Q: What does r2SCAN with HSE06 band edges give for S-site As (AsS) in changchengite (BiIrS) (at the allowed chemical potentials that minimize its formation energy)?
A: The defect formation enthalpy with the Fermi energy at midgap is 0.79 eV.